Calculated properties

compound & symmetry & case & functional & remark & result \\
\hline
clean Cu(100) single-crystal surface & - & ordered monolayer of the phosphonic acid C12H27O3P (R-PO(OH)2 → RPO3* + H2, R = dodecyl), areal density 3.94 nm⁻², 1-molecule supercell & BEEF-vdW on rev-vdW-DF2 geometries & this kind of calculation missed its lab check; such changes were mostly too negative & work function change upon coating 0.18 eV \\
amorphous Ta2O5 with 4.7 OH per nm² & - & butanethiol adsorbed, 1.27 nm² cell & HSE06-D3(BJ)//r²SCAN+rVV10 & not checked against measurements; one patch of a glass that a learned potential made; the slab has a lower form & molecular ΔE_ads (negative for binding) -1.38 eV \\
β-silicon nitride & - & N-site As, N site in a shell of 3 Si, mean radius 1.74 Å, charge states -3 and -4 with net moments of 1 μB and 0 μB respectively & DD-r²SCAN & it has rearranged away from the named sites; one charge is never the lowest (negative U); an unsure charge correction & configuration-coordinate difference ΔQ between the q = -3 and q = -4 equilibrium geometries 3.92 amu^½ Å; maximum ionic displacement between the -3 and -4 charge states 0.36 angstrom \\
CH2CHCHC_ads on rhodium (111) & - & - & r²SCAN+rVV10//rev-vdW-DF2 & the same calculation in rev-vdW-DF2 missed its lab check; the slab's lower magnetic state isn't used & formation energy relative to CH4(g) and H2(g) 3.48 eV \\
isolated neutral N–Cr atom pair & - & lowest state identified, spin-unrestricted SCF & scalar-relativistic r²SCAN & - & number of spin-up minus spin-down electrons with the atoms 0.1 Å apart 1; number of spin-up minus spin-down electrons with the atoms 0.125 Å apart 1; number of spin-up minus spin-down electrons with the atoms 0.15 Å apart 1; number of spin-up minus spin-down electrons with the atoms 0.2 Å apart 1; number of spin-up minus spin-down electrons with the atoms 0.25 Å apart 1; number of spin-up minus spin-down electrons with the atoms 0.3 Å apart 1 \\
gaseous ReF5 & - & - & r²SCAN-D4//ωB97X-D3(BJ) & the singlet is spin-contaminated, so the true gap may be twice this; strong spin-orbit coupling is left out & S–T gap (E_singlet − E_triplet) 42.0 kJ/mol \\
Pbca-HfO2 (antipolar orthorhombic polymorph) & - & film constrained in plane to the (011) net of the polar phase, biaxially strained by -3%, in its own energetically favored orientation & DFT (LDA) & not checked against measurements & energy referenced to the polar Pca21 film -21.0 meV per formula unit \\
a-InGaZnO (In:Ga:Zn = 1:1:2) & - & O atom (bonded to 3 In and 1 Zn; 2.82 Å from the defect) at an O vacancy (charge 0; the missing O was bonded to 3 In and 1 Zn; nearest metals In at 1.8 Å, Zn at 1.8 Å, In at 2.2 Å, In at 2.9 Å and Zn at 3.7 Å) & DFT-r2SCAN & such values missed their lab check; a learned potential made the glass & oxygen-17 quadrupolar coupling C_Q 3.68 MHz; EFG asymmetry parameter η 0.58 \\
wet-etch reaction in which aqueous F⁻ breaks the Si-Si bond of silicon modeled as a Si(SiH3)2(OH)-SiH3 cluster & - & plus 6 explicit H2O, etchant conc. 1 M, proceeding associatively & ωB97M-V/C-PCM//B3LYP-D4 & this method missed its lab check; rough, as its top isn't a saddle & effective activation Gibbs energy at 25 °C (maximum rise above the lowest preceding minimum, reactants included) 57.9 kJ/mol; common logarithm of the transition-state theory (TST) rate per bond per second in 1 molar etchant at 25 °C 2.7 \\
CaCu2Si2 & I4/mmm, #139 & - & PBEsol + Boltzmann transport & the same calculation in r2SCAN missed its lab check & electrical resistivity due to phonon scattering at 295 K, current along a 9.40 micro-ohm cm; phonon-limited electrical resistivity along c at 295 K 6.59 micro-ohm cm; orientationally averaged phonon-limited resistivity at 295 K 8.23 micro-ohm cm \\
diamond (carbon) & - & substitutional Se impurity, charge q = 0, n_def = 1×10²⁰ cm⁻³ & r²SCAN + T-matrix and Boltzmann transport & this method missed its lab check & avg. phonon-defect relaxation rate 1/τ_def (f = 4 THz) 8.5 ns⁻¹; avg. phonon-defect relaxation rate 1/τ_def (f = 6 THz) 230 ns⁻¹; avg. phonon-defect relaxation rate 1/τ_def (f = 8 THz) 640 ns⁻¹; avg. phonon-defect relaxation rate 1/τ_def (f = 12 THz) 210 ns⁻¹; avg. phonon-defect relaxation rate 1/τ_def (f = 16 THz) 170 ns⁻¹; avg. phonon-defect relaxation rate 1/τ_def (f = 24 THz) 160 ns⁻¹ \\
(2×2)-O_fcc/Ir(111) at θ_O = 0.25 & - & O atom (bonded to N) of intact adsorbed N2O, adsorbed at a surface density of 0.98 × 10¹⁴ per cm² & r²SCAN ΔSCF on r²SCAN+rVV10 geometries & at best metastable, as a reacted form is lower & O 1s core-level binding energy (CLBE, Fermi-level reference, aligned to one measured peak) 533.41 eV \\
monolayer of GeSe isostructural with SnS & - & biaxial strain ε = +1%, relaxation started from a polar configuration & DFT-PBEsol & not checked against measurements & 2D membrane stress in the armchair (AC) direction (+ tensile, − compressive) 0.51 N/m; zigzag component of the 2D stress (tension taken as positive) 0.77 N/m \\
H2O + I → HI + OH reaction with all species adsorbed on Ni/Si-terminated NiSi(111) & - & - & optB88-vdW//rev-vdW-DF2 & not checked against measurements & ΔE_rxn (species adsorbed separately) 0.41 eV \\
cubic boron arsenide & F-43m, #216 & B-site Be, defect charge -1, concentration 1e20 cm⁻³, carrier-phonon scattering not included & HSE06 (partly with r²SCAN force constants) + T-matrix and Boltzmann transport & the same calculation in r2SCAN missed its lab check on dopants that give free carriers & mean phonon-defect scattering rate τ⁻¹ at 1.5 THz from the force-constant perturbation VK alone 0.058 ns⁻¹; mean phonon-defect scattering rate τ⁻¹ at 2 THz from the force-constant perturbation VK alone 0.19 ns⁻¹; mean phonon-defect scattering rate τ⁻¹ at 3 THz from the force-constant perturbation VK alone 1.3 ns⁻¹; mean phonon-defect scattering rate τ⁻¹ at 4 THz from the force-constant perturbation VK alone 9.1 ns⁻¹; mean phonon-defect scattering rate τ⁻¹ at 6 THz from the force-constant perturbation VK alone 32 ns⁻¹; mean phonon-defect scattering rate τ⁻¹ at 8 THz from the force-constant perturbation VK alone 22 ns⁻¹ \\
model SiOCH: methylated a-SiO2, 2.8 Si-CH3 nm⁻², 1.4 OH nm⁻² & - & aniline adsorbed, simulation cell cross-section 1.45 nm² & transition-state theory on rev-vdW-DF2//r²SCAN+rVV10 & not checked against measurements; one patch of a glass that a learned potential made; the slab may have a lower form & activation energy of non-dissociative desorption at 250 °C (Arrhenius) 0.80 eV; log10 of the rate coefficient for molecular desorption in s⁻¹ at 150 °C 8.1; log10 of the rate coefficient for molecular desorption in s⁻¹ at 250 °C 9.9; log10 of the rate coefficient for molecular desorption in s⁻¹ at 350 °C 11.1; log10 of the rate coefficient for molecular desorption in s⁻¹ at 450 °C 12.0 \\
reaction of adsorbed NbBr2 with adsorbed H to form adsorbed NbBr and adsorbed HBr on the Si-terminated (10-12) facet of NbSi2 & - & - & r²SCAN+rVV10//rev-vdW-DF2 & this method puts whole depositions too far uphill; the surface itself rearranges & ΔE_rxn (species adsorbed separately) 1.79 eV \\
Mg-substituted ZnO in the rocksalt structure (Mg cation-site fraction 41.7%) & - & fully relaxed Zn28Mg20O48 supercell, one special quasi-random structure & DFT (LDA) & not checked against measurements & unit-cell dimension a 4.192 angstrom \\
W(CH3)4* → W(CH3)3* + CH3* on W(110) & - & - & rev-vdW-DF2 & - & breaking W-C bond distance at the TS 2.95 angstrom; transition-state imaginary-mode wavenumber with immobile slab atoms, sign dropped 150 cm^-1; Bader charge on the adsorbate in the transition state (net) -1.05 e; ZPE correction to the forward barrier -0.04 eV \\
the reaction CH2NH* → CH2* + NH* on Ni-terminated δ-Ni2Si(100) (axes b < a < c) & - & - & RPBE//rev-vdW-DF2 & not checked against measurements & ΔE_rxn (species adsorbed separately) 0.25 eV \\
Ca- and Nb-codoped o-HfO2 (Pca2₁), Ca at 3.12% and Nb at 6.25% of the cation sublattice & - & fully relaxed Hf29Nb2CaO64 supercell, one special quasi-random structure & r²SCAN+rVV10 & - & CN_eff(O) 3.4; average length of bonds to O 2.125 angstrom \\
wurtzite aluminum nitride & - & complex formed by Al-site Zn and a vacant N site, most favourable atomic arrangement for each defect charge & DFT-HSE06 & not checked against measurements & relaxation volume in charge state +1 with the Fermi level at the valence band maximum 5.7 Å^3; trace of the relaxation volume tensor for q = +1, EF at the CBM 12.7 Å^3; slope of defect formation energy vs. (001) biaxial tensile strain, charge state +1, Fermi level at VBM -9 meV/%; dE_f/dε for uniaxial stress ∥ [100] (ε > 0 in tension, q = +1, EF = E_VBM, min. over orientations) -10 meV/%; maximum strain derivative of the defect formation energy over orientations, uniaxial tension along [100], charge state +1, Fermi level at the VBM 0 meV/% \\
gas-phase reaction AlF2I → AlF2 + I & - & - & r²SCAN+rVV10//PBE0-D3(BJ) & not checked against measurements & reaction enthalpy at 298 K 326.5 kJ/mol \\
a-InGaZnO (In:Ga:Zn = 1:3:6) & - & O atom (bonded to 1 Ga and 3 Zn; 2.88 Å from the defect) at an O vacancy holding one H (charge +1; as H on metal; the missing O was bonded to 1 Ga and 3 Zn; nearest metals Zn at 1.8 Å, Zn at 1.9 Å, Zn at 2.3 Å, Ga at 2.8 Å and Zn at 3.3 Å) & HSE06 on r²SCAN geometries & such values missed their lab check; a learned potential made the glass & oxygen-17 quadrupolar coupling C_Q 3.22 MHz \\
charge-compensated Sr-doped tetragonal ZrO2 (P42/nmc) with Sr on 3.12% of cation sites and vacancies on 1.56% of O sites & - & coherent with the (111) plane of the polar phase at 0% biaxial strain, in its own most stable orientation, one SQS supercell (Zr31SrO63) & r²SCAN+rVV10 & - & cell volume per cation 33.93 Å^3; mean in-plane stress (tensile positive) 0.7 GPa \\
cyclo[CH2CH2CH2CH2CH2] adsorbed on Si-terminated PtSi(011) (axes b < a < c) & - & - & optB88-vdW//rev-vdW-DF2 & the same calculation in rev-vdW-DF2 missed its lab check & surface binding energy of the adsorbate, Eb (negative if bound) -0.53 eV; formation energy relative to CH4(g) and H2(g) 2.94 eV \\
bixbyite indium sesquioxide & - & In-site Cr, charge +1, spin 1, on the In site with 6 O at a mean 2.19 Å, about C2 symmetry, nucleus: Cr with 6 O at 1.90 to 2.12 Å, part of the defect and with the most spin & DFT-HSE06 & not checked against measurements & ⁵³Cr quadrupole coupling constant 25.0 MHz; EFG asymmetry parameter η 0.16 \\
isolated neutral Be–Ba atom pair & - & in the lowest electronic state located & scalar-relativistic r²SCAN & - & energy of the second-lowest electron configuration found relative to the lowest at r = 0.6 Å 0.36 eV; energy of the second-lowest electron configuration found relative to the lowest at r = 0.7 Å 0.33 eV; energy of the second-lowest electron configuration found relative to the lowest at r = 0.8 Å 0.68 eV; energy of the second-lowest electron configuration found relative to the lowest at r = 0.9 Å 0.52 eV; energy of the second-lowest electron configuration found relative to the lowest at r = 1 Å 0.27 eV; energy of the second-lowest electron configuration found relative to the lowest at r = 1.1 Å 0.12 eV \\
LuPtAl & Pnma & r2SCAN structure, axes b < a < c & r²SCAN + spin-orbit coupling & - & Sharvin conductance per unit area through the (111) plane 0.393 ×10¹⁵ S/m² \\
gaseous VO(OH)3⁺ & - & doublet, cation of: trihydroxooxovanadium & ωB97X-D3(BJ) & - & lowest spin population of any hydroxido ligand from Hirshfeld analysis 0.00; maximum Hirshfeld spin population (α − β) of one coordinated OH group 0.93 \\
Si (silicon) & Fd-3m, #227 & ordered alloy with Se substituting for 1 of 16 Si atoms, Si15Se (F-43m), uncharged cell, stretched in the [111] direction with all other strains free to relax & RPBE & - & true tensile stress at 1% strain 1.09 GPa; true tensile stress at 2.5% strain 2.77 GPa; true tensile stress at 5% strain 5.66 GPa; true tensile stress at 7.5% strain 8.38 GPa; true tensile stress at 10% strain 10.6 GPa; true tensile stress at 12.5% strain 12.2 GPa \\
YCuAs2 & P4/nmm, #129 & r2SCAN-optimized geometry & r²SCAN + Boltzmann transport with a constant relaxation time & this method missed its lab check on Hall coefficients for a constant mean free path; the mean Hall coefficient's sign depends on the scattering that is assumed; so anisotropic that a polycrystal's value can lie far from the mean; numerically unsure, as it hardly conducts in one direction & ordinary low-field Hall coefficient RH for B ∥ a at 295 K (negative for electrons) -8.86 ×10⁻¹⁰ m³/C; ordinary Hall resistivity per unit field ρH/B at 295 K for weak B along c (negative for electron-like conduction) 0.545 ×10⁻¹⁰ m³/C; low-field ordinary Hall constant at 295 K, averaged over field directions (positive if hole-like) -5.73 ×10⁻¹⁰ m³/C \\